According to r2SCAN with independent particles and HSE06's gap, at long wavelengths, LiAgF4 (space group C2/m, No. 12) (gap: HSE06, wavelength: 589, thickness: 500) has a long-wavelength refractive index (IPA) of 1.76 and a static birefringence Δn (IPA) of 0.480. At the r2SCAN with independent particles and G0W0's gap, at long wavelengths level, MgIn2S4 (space group Imma, No. 74) (gap: G0W0, wavelength: 450, thickness: 500) shows a long-wavelength refractive index (IPA) of 2.39 and a static birefringence Δn (IPA) of 0.028. At the r2SCAN+rVV10 with independent particles and G0W0's gap, at long wavelengths level, spinel Y2CdSe4 (gap: G0W0, wavelength: 589, thickness: 500) shows a long-wavelength refractive index (IPA) of 2.41 and a static birefringence Δn (IPA) of 0.000. At the r2SCAN+rVV10 with independent particles and HSE06's gap, at long wavelengths level, CaIn2S4 (space group P-3m1, No. 164) (gap: HSE06, wavelength: 589, thickness: 500) shows a long-wavelength refractive index (IPA) of 2.29 and a static birefringence Δn (IPA) of 0.106. At the r2SCAN+U with independent particles and HSE06's gap, at long wavelengths level, Ni7O8 (space group Fm-3m, No. 225) (gap: HSE06, wavelength: 589, thickness: 500) shows a long-wavelength refractive index (IPA) of 2.34 and a static birefringence Δn (IPA) of 0.001. At the r2SCAN+rVV10 with independent particles and HSE06's gap, at long wavelengths level, ordered Hf0.5Zr0.5Br2 (space group P-6m2, No. 187) (gap: HSE06, wavelength: 589, thickness: 500) shows a long-wavelength refractive index (IPA) of 2.97 and a static birefringence Δn (IPA) of 0.860. According to r2SCAN with independent particles and HSE06's gap, at long wavelengths, BaLuF5 (space group P4/nbm, No. 125) (gap: HSE06, wavelength: 589, thickness: 500) has a long-wavelength refractive index (IPA) of 1.59 and a static birefringence Δn (IPA) of 0.017. At the r2SCAN with independent particles and HSE06's gap, at long wavelengths level, MgCdSi2P4 (space group Pc, No. 7) (gap: HSE06, wavelength: 589, thickness: 500) shows a long-wavelength refractive index (IPA) of 2.88 and a static birefringence Δn (IPA) of 0.032.